DFT results

compound  space group  theory  result
stannite ZnCu₂GeS₄  I4̄2m, No. 121  r²SCAN  temperature coefficient of the valence band edge at 300 K (fixed lattice) -0.02 meV/K; zero-point renormalization of the valence band maximum at fixed lattice parameters 15 meV; valence band edge shift at 300 K (fixed lattice) 5 meV
tetragonal YOF  -  r²SCAN  fixed-lattice dE_CBM/dT at 300 K -0.55 meV/K; conduction band edge shift due to zero-point motion in a fixed cell -241 meV; electron–phonon renormalisation of the conduction band minimum at 300 K with fixed lattice parameters -332 meV
ScGa7N8  Cm  r²SCAN  fixed-lattice dE_CBM/dT at 300 K -0.17 meV/K; conduction band edge shift due to zero-point motion in a fixed cell -88 meV; electron–phonon renormalisation of the conduction band minimum at 300 K with fixed lattice parameters -117 meV
Zr3O3N2  Cmcm  r²SCAN  temperature coefficient of the valence band edge at 300 K (fixed lattice) 0.20 meV/K; zero-point renormalization of the valence band maximum at fixed lattice parameters 200 meV; valence band edge shift at 300 K (fixed lattice) 228 meV
delafossite AlCuO₂  R3̄m, No. 166  r²SCAN  temperature coefficient of the valence band edge at 300 K (fixed lattice) 0.00 meV/K; zero-point renormalization of the valence band maximum at fixed lattice parameters 134 meV; valence band edge shift at 300 K (fixed lattice) 132 meV
ordered Ga₀.₅Al₀.₅P  R3m, No. 160  r²SCAN  temperature coefficient of the valence band edge at 300 K (fixed lattice) 0.18 meV/K; zero-point renormalization of the valence band maximum at fixed lattice parameters 43 meV; valence band edge shift at 300 K (fixed lattice) 78 meV
InBiSe₂  R3m, No. 160  r²SCAN  temperature coefficient of the valence band edge at 300 K (fixed lattice) -0.07 meV/K; zero-point renormalization of the valence band maximum at fixed lattice parameters 8 meV; valence band edge shift at 300 K (fixed lattice) -12 meV
SnBeCu₂Te₄  I4̄, No. 82  r²SCAN  temperature coefficient of the valence band edge at 300 K (fixed lattice) -0.01 meV/K; zero-point renormalization of the valence band maximum at fixed lattice parameters 5 meV; valence band edge shift at 300 K (fixed lattice) 1 meV
Mo₂ZrO₈  C2/m, No. 12  r²SCAN  fixed-lattice dE_CBM/dT at 300 K -0.15 meV/K; conduction band edge shift due to zero-point motion in a fixed cell -192 meV; electron–phonon renormalisation of the conduction band minimum at 300 K with fixed lattice parameters -214 meV
Sr3(BO3)2  R-3c  r²SCAN  temperature coefficient of the valence band edge at 300 K (fixed lattice) 0.70 meV/K; zero-point renormalization of the valence band maximum at fixed lattice parameters 376 meV; valence band edge shift at 300 K (fixed lattice) 503 meV
Mg3ZnSe4  P-43m  r²SCAN  fixed-lattice dE_CBM/dT at 300 K -0.28 meV/K; conduction band edge shift due to zero-point motion in a fixed cell -46 meV; electron–phonon renormalisation of the conduction band minimum at 300 K with fixed lattice parameters -108 meV
2H-MoTe₂  P6₃/mmc, No. 194  r²SCAN  temperature coefficient of the valence band edge at 300 K (fixed lattice) 0.04 meV/K; zero-point renormalization of the valence band maximum at fixed lattice parameters 8 meV; valence band edge shift at 300 K (fixed lattice) 17 meV